HSE06 hybrid DFT gives barium incorporated on the aluminum sublattice in ordered AlSb<sub>0.5</sub>As<sub>0.5</sub> (space group No. 115) (an ordered alloy) (remark: a charge may not be stable; not checked against measurements) a most positive stable charge state of 1 e.
HSE06 hybrid DFT gives beryllium incorporated on the gallium sublattice in GaSb (remark: not checked against measurements) a most positive stable charge state of 0.00 e and a q<sub>min</sub> (lowest stable charge state) of -1 e.
r2SCAN+rVV10 with HSE06 band edges predicts that a sodium interstitial defect in rhombohedral Bi<sub>2</sub>Te<sub>3</sub> (remark: a lower state may be missing; this method missed its lab check) has a most positive stable charge state of 1 e and a q<sub>min</sub> (lowest stable charge state) of 0.00 e.
HSE06 hybrid DFT gives iodine incorporated on the antimony sublattice in ordered Ga<sub>0.5</sub>Al<sub>0.5</sub>Sb (space group No. 115) (an ordered alloy) a most positive stable charge state of 2 e and a q<sub>min</sub> (lowest stable charge state) of 0.00 e.
DD-RSH-CAM predicts that Gd on In's site in ZnInGaO4 (space group R3m) (remark: the carriers may be the host's own; a charge may not be stable; a further charge may be stable) has a most positive stable charge state of 1 e.
DD-RSH-CAM gives Y on Sn's site in Zn2SnO4 (space group P4122) (remark: a further charge may be stable; this method missed its lab check) a most positive stable charge state of 1 e and a q<sub>min</sub> (lowest stable charge state) of -1 e.
DD-RSH-CAM predicts that scandium incorporated on the zinc sublattice in ZnTe (remark: this method missed its lab check) has a most positive stable charge state of 1 e and a q<sub>min</sub> (lowest stable charge state) of -1 e.
HSE06 hybrid DFT gives silicon incorporated on the nitrogen sublattice in Al<sub>7</sub>BN<sub>8</sub> (space group No. 8) (an ordered alloy, on the 2a site with 1 B + 3 Al neighbours at a mean 1.83 Å) (remark: a further charge may be stable; not checked against measurements) a most positive stable charge state of 5 e and a q<sub>min</sub> (lowest stable charge state) of -1 e.